According to PBEsol, L12 TaIr3 (Pm-3m) (+1.5% biaxial strain in the (001) plane) (remark: without LO-TO splitting) has a highest phonon wavenumber at q = 0 (without LO–TO splitting) of 174 cm^-1.
At the PBE level, a 2D sheet of Ga6Se5S shows a calculated min. direct gap of 2.394 eV.
Experiment gives K2Sn2O3 (rhombohedral, R-3m) a density of 3.98 g/cm³. At the PBEsol level, cubic K2Sn2O3 shows a cell length a of 8.316 angstrom, a calculated density of 4.200 g/cm³, a ⟨dNN⟩ of 2.282 angstrom, a minimum distance from K to its nearest neighbors of 2.818 angstrom and a maximum first-shell K–neighbour separation r_max of 2.958 angstrom.
According to HSE06, a 2D sheet of GeS (germanium(II) sulfide) has an EA of 3.09 eV.
At the PBE level, CsInBrF2 (Imm2) shows a frequency of the lowest Γ-point optical mode (negative values denote imaginary frequencies) of -26.97 cm^-1 and a ⟨ε∞⟩ of 3.099.
At the LDA level, Hf2NbMoN4 (P3m1) shows a ΔEf of -1.39 eV per atom.
At the r2SCAN level, Ge2Si (I4/mmm) shows an average Fermi velocity of 11.67 10⁵ m/s and an energy per atom referenced to the Cmcm structure of 586.7 meV per atom.
At the PBE level, trigonal Na2SO (P31m) ((0001) in-plane biaxial strain of +2%) shows a total energy per atom referenced to zero strain of 2.602 meV per atom and an avg. in-plane stress (+ = tension) of 1.228 GPa.